First-principles data

r2SCAN predicts that Cl4Na2O2Pu in C2/m, no. 12 has a Pu atomic magnetic moment μ(Pu) of 1.61 Bohr magnetons and an O atomic magnetic moment μ(O) of -0.10 Bohr magnetons.
r2SCAN predicts that Co8Hf3Nb in R3m, no. 160 has a Nb atomic magnetic moment μ(Nb) of 0.04 Bohr magnetons.
r2SCAN predicts that EuSi7N10 in Pc has a Eu atomic magnetic moment μ(Eu) of 6.82 Bohr magnetons.
r²SCAN+U gives KSrMoF6 in P-31c a Mo atomic magnetic moment μ(Mo) of 1.76 Bohr magnetons and a F atomic magnetic moment μ(F) of 0.03 Bohr magnetons.
r2SCAN predicts that CrNi3S2Se2 in Cmm2, no. 35 has a Cr atomic magnetic moment μ(Cr) of -0.49 Bohr magnetons, a Se atomic magnetic moment μ(Se) of 0.09 Bohr magnetons and a S atomic magnetic moment μ(S) of 0.08 Bohr magnetons.
r2SCAN predicts that Ba3O9ScTi2 in P-3m1, no. 164 has a Ti atomic magnetic moment μ(Ti) of -0.03 Bohr magnetons.
r2SCAN gives CoGeHf4 in P4/mcc, no. 124 a Co atomic magnetic moment μ(Co) of 0.11 Bohr magnetons.
r2SCAN predicts that Co5Ni5Pt2 in C2/m, no. 12 has a Pt atomic magnetic moment μ(Pt) of 0.36 Bohr magnetons.
r²SCAN+U predicts that As2Fr2NpO8 in I4_1/amd, no. 141 has a Np atomic magnetic moment μ(Np) of 2.70 Bohr magnetons.
r2SCAN gives MgNi6V in P4/mmm, no. 123 a V atomic magnetic moment μ(V) of -0.22 Bohr magnetons.
r²SCAN+U gives Cu3F12Na4Tl in Im-3, no. 204 a Cu atomic magnetic moment μ(Cu) of 0.60 Bohr magnetons.
r2SCAN gives Ag3F12KLi4 in Im-3, no. 204 an Ag atomic magnetic moment μ(Ag) of 0.37 Bohr magnetons and a F atomic magnetic moment μ(F) of 0.07 Bohr magnetons.
r²SCAN+rVV10 predicts that C10H8N4O14SYb2 in C2/c, no. 15 has an Yb atomic magnetic moment μ(Yb) of 0.94 Bohr magnetons.
r²SCAN+U gives MnTiV2O6 in P1 a Mn atomic magnetic moment μ(Mn) of 4.07 Bohr magnetons.
r2SCAN gives CoLa8Pt2 in C2/m, no. 12 a Co atomic magnetic moment μ(Co) of 0.16 Bohr magnetons.
r²SCAN+U predicts that F6MoNaRb in P-31c, no. 163 has a Mo atomic magnetic moment μ(Mo) of 1.12 Bohr magnetons.